MoTe2 [P21/m], sheet, 1 layer
functional: DFT (LDA)
remark: doubtful: it includes the strain energy of another functional's geometry
formation energy: -0.22 eV per atom

galena (lead monosulfide), neutral lead vacancy (VPb), 32-atom cell
functional: DFT-PBEsol
mean outward shift of the defect site's first shell of neighbours: 0.055 Å
largest shift of a host atom: 0.075 Å

PbFCl-type lanthanum oxide chloride, (100) surface plane, 4.1 Å film
functional: DFT-PBEsol
surface energy: 0.52 J/m²

TiGeO₄ [Pnc2, No. 30], aluminum substitutional on titanium (AlTi), 1 in 4
functional: SevenNet-l3i5 (machine-learned potential)
substitution energy: 2.03 eV

TaNbC2 [P-6m2], neutral Nb-on-Ta antisite, 32-atom cell
functional: DFT-PBEsol
mean outward shift of the defect site's first shell of neighbours: 0.011 Å
largest shift of a host atom: 0.013 Å

Mn₃IrN [R-3m, No. 166]
functional: DFT-PBE
remark: not the ground state
spin polarisation near the Fermi level: 23.23 %
largest spin moment on one atom: 2.578 μB

ordered W₀.₅Mo₀.₅Te₂ [Pmmn, No. 59], two-dimensional (2D) nanosheet, 2 layers
functional: DFT (LDA)
electron affinity: 4.03 eV

lithium calcium aluminium fluoride (LiCaAlF₆) [P312, No. 149], (11-20) surface plane, 7.5 Å film
functional: PBE+D3
electron affinity: 2.33 eV